According to MACE-MPA-0 (machine-learned potential), tetragonal Y5SbBi4 [I4/m, #87] has a shear modulus (Hill average) of 31.07 GPa, a Young's modulus (Hill average) of 77.88 GPa, an elastic constant C11 of 112.3 GPa, an elastic constant C12 of 28.73 GPa, an elastic constant C13 of 17.04 GPa and an elastic constant C33 of 123.9 GPa.
According to r2SCAN, tetragonal MnRu2PtNi4 [P4/mmm, #123] (remark: doubtful) has a shear modulus (Hill average) of 82.23 GPa, a Young's modulus (Hill average) of 215.0 GPa, an elastic constant C11 of 248.0 GPa, an elastic constant C12 of 155.0 GPa, an elastic constant C13 of 149.3 GPa and an elastic constant C33 of 271.1 GPa.
At the PET-OMat-S (machine-learned potential) level, orthorhombic FeCoPtMn5 [Pmm2, #25] shows a shear modulus (Hill average) of 96.81 GPa, a Young's modulus (Hill average) of 206.2 GPa, a Poisson's ratio (Hill average) of 0.065, a longitudinal speed of sound in a polycrystal of 4.521 km/s, a transverse speed of sound in a polycrystal of 3.084 km/s and an elastic Debye temperature of 438.1 K.
At the SevenNet-0 (machine-learned potential) level, tetragonal Fe6GaGe [P4/mmm, #123] shows a shear modulus (Hill average) of 57.03 GPa, a Young's modulus (Hill average) of 154.6 GPa, an elastic constant C11 of 222.8 GPa, an elastic constant C12 of 155.6 GPa, an elastic constant C13 of 156.6 GPa and an elastic constant C33 of 218.0 GPa.